## bare, unpassivated (100) TiN, C atom (in C6H14N; bonded to H, N and 2 C; one of 2 alike) of the adsorbed product of the step SiH3* → SiH2* + H* (earlier: SiH3(NiPr2) dissociates at its bond to NiPr2), adsorbed at a surface density of 0.86 × 10¹⁴ per cm²
r²SCAN on r²SCAN+rVV10 geometries results
remark: the product may have lower forms; the hole is probably overscreened in this small cell
q_Bader(C) with the core hole (hole charge included): -0.69 e
extra electrons in the adsorbate's Bader volumes with the core hole relative to the ground state (overestimate of charge transfer): 0.46

## amorphous Al2O3 surface at a coverage of 7.2 OH per nm², C atom (bonded to 2 H, C and P) of intact adsorbed BuPO3H2, adsorbed at a surface density of 0.45 × 10¹⁴ per cm²
r²SCAN on r²SCAN+rVV10 geometries results
remark: one small patch, and a learned potential made the glass; the surface is metastable, as it has a lower form
ground-state Bader charge of C: -0.63 e
q_Bader(C) with the core hole (hole charge included): -1.37 e
extra electrons in the adsorbate's Bader volumes with the core hole relative to the ground state (overestimate of charge transfer): 0.10